crystal; space group; case; method; remark; result; measured
BaZrP2; R-3m, #166; -; HSE06; doubtful: the average over energy may be far from the value at the Fermi level itself, and can even change the other way; N(E) within ~0.4 eV of EF 0.107 states/eV per atom; -
Ni2Al5; -; slab model of the (001) surface, slab thickness of about 10 Å; PBEsol; -; "cell parameter a 4.723 Å; lattice parameter b 12.69 Å; nearest-neighbor distance averaged over all atoms 2.393 Å; z_max − z_min of the atomic positions 8.601 Å"; -
Y3PdAl5(10-10); P-62m, #189; d_slab = 12.1 Å; HSE06; -; calculated energy band gap 0.0 eV; -
SrCuNiF6(100); C2, #5; d_slab = 8.1 Å; r2SCAN+rVV10; -; calculated energy band gap 1.1 eV; -
Sr2Ag4Zn3In; C222, #21; Cu-for-Zn substitution (8-fold site), 1 of 9 replaced; PBEsol; -; N(E) within ~0.4 eV of EF 0.470 states/eV per atom; -
CuPt-ordered In2PAs(11-20); R3m, #160; d_slab = 8.5 Å; WC; -; ionisation energy 5.0 eV; -
Sc3Cu; Immm; -; LDA; -; "N(E) within ~0.2 eV of EF 1.262 states/eV per atom; average Fermi velocity 2.002 10⁵ m/s"; -
B2 FeSi; -; Co-for-Fe substitution, 1 of 16 replaced; r2SCAN+rVV10; -; "N(E) within ~0.4 eV of EF 0.227 states/eV per atom; spin polarization around the Fermi energy 37.36 %; total magnetization of the cell 1.678 μB; maximum local spin moment 0.915 μB"; -
Mn5FeCo6(010); Cmmm, #65; d_slab = 6.0 Å; PBEsol; -; net spin moment 2.1 μ_B/atom; -
Rb2LaBiSe4; P2/m; Ge substituting for Bi, 1 in 4; LDA; doubtful: it includes the strain energy of another functional's geometry; substitutional energy 1.4 eV; -
Ca4Ru2CoIrSn8; Cm, #8; -; PBEsol; -; "aggregate compressional wave velocity VP 4.217 km s⁻¹; polycrystalline transverse sound velocity 2.332 km s⁻¹; Debye temperature (elastic) 278.3 K"; -
RhAl3; Pnma, #62; -; PBEsol; -; calculated energy band gap 0.0 eV; -
BaMgY2O5(100); Immm, #71; d_slab = 7.5 Å; LDA; -; electron affinity 1.9 eV; -
Hf2Si; I4/mcm, #140; As-for-Si substitution, 1 of 8 replaced; HSE06; -; N(E) within ~0.4 eV of EF 0.290 states/eV per atom; -
ZrTiO4(100); P-421m, #113; d_slab = 4.7 Å; PBEsol; -; ionisation energy 7.7 eV; -
hexagonal WSi2; P6222; Sn substituting for Si, 16.7% Sn; HISS; -; "calculated largest gap near EF 0.261 eV; calculated electronic gap between occupied and empty levels 0.261 eV"; WSi2 (hexagonal, P6222): band gap 0.4 eV (film, resistivity vs temperature)